Simulation summary

1. Ag2MgSiTe4 (I-42m), holes: HSE06 + SOC Seebeck coefficient at 900 K and a carrier concentration of 1e+18 cm⁻³ 639 μV K⁻¹, Seebeck coefficient at 900 K and a carrier concentration of 1e+19 cm⁻³ 444 μV K⁻¹, Seebeck coefficient at 900 K and a carrier concentration of 1e+20 cm⁻³ 261 μV K⁻¹, Seebeck coefficient at 900 K and a carrier concentration of 1e+21 cm⁻³ 121 μV K⁻¹
2. FeCrF<sub>6</sub> (R-3, no. 148): r2SCAN+U calculated smallest direct gap 2.44 eV
3. InS (I4/mmm): HSE06 + SOC undoped Seebeck coefficient at 300 K 114 μV K⁻¹, undoped Seebeck coefficient at 600 K 23 μV K⁻¹, undoped Seebeck coefficient at 900 K -12 μV K⁻¹
4. Ba<sub>7</sub>In<sub>2</sub>Se<sub>6</sub>F<sub>8</sub> (C2/m, no. 12), hole-type charge carriers: HSE06 + SOC Seebeck coefficient at 900 K and a carrier concentration of 1e+18 cm⁻³ 694 μV K⁻¹, Seebeck coefficient at 900 K and a carrier concentration of 1e+19 cm⁻³ 496 μV K⁻¹, Seebeck coefficient at 900 K and a carrier concentration of 1e+20 cm⁻³ 301 μV K⁻¹, Seebeck coefficient at 900 K and a carrier concentration of 1e+21 cm⁻³ 134 μV K⁻¹
5. MgBeO2 (Pna21): r2SCAN meta-GGA pressure dependence ∂ν<sub>i</sub>/∂P of the highest-frequency vibration 5.3 cm-1/GPa, Gruneisen parameter of the highest phonon mode 1.03, smallest Gruneisen parameter of phonon modes at 50 cm-1 and above -0.29, K 166 GPa
6. pyrochlore bismuth tin oxide (Fd-3m, no. 227), electrons as charge carriers: HSE06 + SOC Seebeck coefficient at 300 K and a carrier concentration of 1e+18 cm⁻³ -393 μV K⁻¹, Seebeck coefficient at 300 K and a carrier concentration of 1e+19 cm⁻³ -204 μV K⁻¹, Seebeck coefficient at 300 K and a carrier concentration of 1e+20 cm⁻³ -61 μV K⁻¹, Seebeck coefficient at 300 K and a carrier concentration of 1e+21 cm⁻³ -62 μV K⁻¹
7. Y<sub>2</sub>CoGa<sub>8</sub> (P4/mmm, no. 123): r2SCAN meta-GGA Y RMS displacement per axis at 298 K 0.070 Å, Co RMS displacement per axis at 298 K 0.072 Å, Ga RMS displacement per axis at 298 K 0.101 Å
8. bismuth zinc oxyborate (Pba2, no. 32): r2SCAN meta-GGA (remark: signs depend on the cell's orientation) electro-optic coefficient r<sub>23</sub> 1.52 pm/V, electro-optic coefficient r<sub>33</sub> 1.39 pm/V, electro-optic coefficient r<sub>51</sub> 1.34 pm/V, electro-optic coefficient r<sub>13</sub> 0.80 pm/V, electro-optic coefficient r<sub>42</sub> 0.50 pm/V
9. BaCuFeF<sub>7</sub> (Cc, no. 9): r2SCAN+U E<sub>form</sub> -2.90 eV atom⁻¹
10. Cs<sub>2</sub>PdH<sub>4</sub> (P4<sub>2</sub>/mnm, no. 136): r2SCAN+rVV10 minimum Pd–H interatomic distance 1.65 Å, minimum Cs–H interatomic distance 3.12 Å
11. Y3BiO7 (P-1): r2SCAN meta-GGA vibrational free energy at 50 K 59 meV/atom, vibrational free energy at 100 K 58 meV/atom, vibrational free energy at 200 K 48 meV/atom, vibrational free energy at 298 K 30 meV/atom, vibrational free energy at 600 K -62 meV/atom, vibrational free energy at 1000 K -241 meV/atom
12. Ag<sub>2</sub>CdSiSe<sub>2</sub>S<sub>2</sub> (C2, no. 5): r2SCAN meta-GGA (remark: signs depend on the cell's orientation) second-order non-linear optical coefficient d23 -11.6 pm/V, second-order non-linear optical coefficient d14 -9.68 pm/V, second-order non-linear optical coefficient d22 -4.63 pm/V, second-order non-linear optical coefficient d16 1.09 pm/V